According to r2SCAN+rVV10, BaSe [Pm3̄m] has a Ba 5p orbital occupancy per atom of 6.0, a DOS-weighted average of E − E_VBM over occupied Ba 5p states of -12.93 eV, a Se 4p orbital occupancy per atom of 5.4 and a DOS-weighted average of E − E_VBM over occupied Se 4p states of -1.45 eV.
According to r2SCAN+rVV10, KCdSbTe₃ [P2₁/m] has a Sb 5p orbital occupancy per atom of 2.7, a Te 5s orbital occupancy per atom of 1.9, a DOS-weighted average of E − E_VBM over occupied Te 5s states of -10.53 eV, a Te 5p orbital occupancy per atom of 4.7 and a DOS-weighted average of E − E_VBM over occupied Te 5p states of -1.89 eV.
At the r2SCAN+rVV10 level, Cs₅TaS₄Br₂ [Amm2] shows a Cs 5p orbital occupancy per atom of 6.0, a DOS-weighted average of E − E_VBM over occupied Cs 5p states of -7.53 eV, a Ta 5d orbital occupancy per atom of 3.6, a S 3p orbital occupancy per atom of 4.9, a DOS-weighted average of E − E_VBM over occupied S 3p states of -1.16 eV and a Br 4p orbital occupancy per atom of 5.8.
According to r2SCAN, TlSeO₃ [P2₁/c] has an O 2p orbital occupancy per atom of 4.9 and a DOS-weighted average of E − E_VBM over occupied O 2p states of -2.98 eV.
At the r2SCAN level, NaHfO(AsO₄) [C2/c] shows a Hf 5d orbital occupancy per atom of 1.7, a DOS-weighted average of E − E_VBM over occupied Hf 5d states of -3.19 eV, an As 4s orbital occupancy per atom of 0.5, a DOS-weighted average of E − E_VBM over occupied As 4s states of -8.90 eV, an As 4p orbital occupancy per atom of 1.2 and a DOS-weighted average of E − E_VBM over occupied As 4p states of -5.36 eV.
At the r2SCAN+U+rVV10 level, NiS₂O₆F₂ [P3̄] shows a Ni 3d orbital occupancy per atom of 8.2, a DOS-weighted average of E − E_VBM over occupied Ni 3d states of -2.16 eV, a S 3p orbital occupancy per atom of 1.3, a DOS-weighted average of E − E_VBM over occupied S 3p states of -6.55 eV, an O 2p orbital occupancy per atom of 4.9 and a DOS-weighted average of E − E_VBM over occupied O 2p states of -3.21 eV.
At the r2SCAN level, Rh₃In₂Sn₂ [R3̄m] shows a Rh 4d orbital occupancy per atom of 8.5, a Rh 4d-band center vs. EF (occupied states) of -2.78 eV, an In 5s orbital occupancy per atom of 1.0, an In 5s-band center vs. EF (occupied states) of -6.48 eV, an In 5p orbital occupancy per atom of 2.0 and an In 5p-band center vs. EF (occupied states) of -3.92 eV.
According to r2SCAN, PdAu₃In [Cmcm] has an In 5p orbital occupancy per atom of 2.2 and an In 5p-band center vs. EF (occupied states) of -4.16 eV.